DFT results

H2 dissociation (H2* → 2 H*) on Mo(321) with 5.4 preadsorbed SiCl per nm², supercell area of 1.11 nm²
functional: optB88-vdW//rev-vdW-DF2
remark: the same calculation in rev-vdW-DF2 missed its lab check on clean surfaces' barriers; an adsorbed state may be short-lived; the layer is metastable
reverse reaction barrier with respect to separately adsorbed products: 0.97 eV

CH2C(C)CH* → CH2CC* + CH* on CN/Ru(0001) (CN precoverage = 3.9 nm⁻²), supercell area of 1.02 nm²
functional: r2SCAN+rVV10//rev-vdW-DF2
remark: the same calculation in rev-vdW-DF2 missed its lab check on clean surfaces' barriers; the layer rearranges into a higher form than its reference, and a lower one may exist
reverse reaction barrier with respect to separately adsorbed products: 1.22 eV

reaction Si3H8* → SiH3SiHSiH3* + H* on Si-terminated CoSi2(111) precovered with 6.3 CH2CHCH2 per nm², supercell area of 1.12 nm²
functional: optB88-vdW//rev-vdW-DF2
remark: the same calculation in rev-vdW-DF2 missed its lab check on clean surfaces' barriers; the surface itself rearranges; an adsorbed state may be short-lived; the search may have missed a lower arrangement of the layer; the barrier may be too low, as DFT didn't follow the whole path
reverse reaction barrier with respect to separately adsorbed products: 0.86 eV

reaction SiCl* → Cl* + Si* on Si-terminated tetragonal MoSi2(112) precovered with 4.8 Si per nm², supercell area of 1.24 nm²
functional: RPBE//rev-vdW-DF2
remark: an adsorbed state may be short-lived; the barrier may be far too high, as the path may not begin at the reactant's lowest pose; the surface itself rearranges; a lower path, on which other bonds change too, may exist
reverse reaction barrier with respect to separately adsorbed products: 1.25 eV

breakdown of CCH2CH2CCCH2CHC* into CCH2CH2C* and CCH2CHC* on an Ir(211) surface carrying a preadsorbed O layer of 3.7 atoms per nm², supercell area of 1.09 nm²
functional: rev-vdW-DF2
remark: this method missed its lab check on clean surfaces' barriers
reverse reaction barrier with respect to separately adsorbed products: 1.44 eV
change in transition-state energy from the clean surface, with both energies relative to the gas: 1.08 eV

the reaction NH2* → NH* + H* on Rh(111) precovered with 7.9 NH per nm², 1.01 nm² cell
functional: RPBE//rev-vdW-DF2
remark: the barrier may be too high, as the path starts above the reactants' lowest state
reverse reaction barrier with respect to separately adsorbed products: 0.78 eV
change in transition-state energy from the clean surface, with both energies relative to the gas: 1.80 eV